DFT results

crystal; case; functional; remark; result
gas-phase dissociation MoCp2F⁺ → MoCp2⁺ + F; -; ωB97M-V//ωB97X-D3(BJ); not checked against measurements; dissociation energy at 0 K 4.25 eV
Cl_O defect in a-In-Zn-O (In/Zn = 1/2); O site, original bond lengths 1.88 Å (Zn), 2.03 Å (In), 2.05 Å (In); HSE06; "a learned potential made the glass; not checked against measurements; one site in one model; the ion has left its site, so it's more like an interstitial near a neutral vacancy; includes a lasting rearrangement of the glass"; charge-state transition level (+/−) under the CBM -0.52 eV
4H-SiC; chlorine-hydrogen pair (Cl_C–H_i), 4H polytype, charge +2, on the C site with 4 Si at 1.89 Å, atom: Si with 1 H at 1.46 Å, 3 C at 1.84 to 1.85 Å, 1 Cl at 2.49 Å and 2 Si at 2.62 to 2.63 Å, 1.5 Å from the defect; HSE06 ΔSCF on r²SCAN geometries; "such values missed their lab check; the frozen core may make Si's shifts 10 to 20% too large"; "Si 2p core-level shift relative to the same site in the perfect crystal 0.44 eV; Si 2p core-level binding energy shift relative to the average over Si sites in the perfect crystal 0.46 eV"
alpha-Al2O3; aluminum-site gadolinium (Gd_Al), neutral defects, 1 × 10²⁰ cm⁻³, 300 K, RTA; r²SCAN + T-matrix and Boltzmann transport; "this method missed its lab check; may not be converged in the phonon mesh"; "frequency below which phonons carry 50% of the heat 5.4 THz; phonon mean free path at 50% cumulative thermal conductivity 29 nm"
amorphous-phase InGaZnO4; "Zn atom (bonded to 4 O; 3.60 Å from the defect) at an O vacancy (charge 0; the missing O was bonded to 2 In and 2 Zn; nearest metals In at 1.7 Å, Zn at 1.8 Å, In at 2.4 Å, Ga at 3.0 Å and Zn at 3.5 Å)"; r²SCAN; "such values missed their lab check; a learned potential made the glass; includes a lasting rearrangement of the glass"; "nuclear quadrupole coupling constant C_Q of ⁶⁷Zn 11.4 MHz; quadrupolar asymmetry parameter η_Q 0.81"
the reaction Mo((CH3)3CN)2* → Mo((CH3)3CN)* + (CH3)3CN* on Mo(321); -; r²SCAN+rVV10//rev-vdW-DF2; the same calculation in rev-vdW-DF2 missed its lab check; activation energy from the adsorbed reactant 0.67 eV
vacancy-compensated Y-doped Hf0.5Zr0.5O2 in the antipolar Pbca structure, 6.25% Y on cation sites, 1.56% V_O on O sites; polar-phase (111) in-plane lattice, ε_∥ = +2%, this phase in its lowest-energy epitaxial orientation, single quasirandom Hf15Zr15Y2O63 supercell; r²SCAN+rVV10; not checked against measurements; "shortest lattice parameter of the pseudocubic cell 5.079 Å; intermediate pseudocubic lattice constant 5.133 Å; longest pseudocubic lattice constant 5.289 Å"
alpha-quartz SiO2; fluorine-hydrogen pair (F_i–H_i), charge +1, spin 1/2, about C1 symmetry, nucleus: Si with 4 O at 1.60 to 1.63 Å, 3.06 Å from the atom with the most spin; HSE06; "HSE06, which gave the structure, may spread the hole too far; the isotropic part lacks core polarization"; "²⁹Si isotropic hyperfine coupling constant 1.79 MHz; ²⁹Si anisotropic hyperfine parameter b (with A∥ = a + 2b) -0.67 MHz"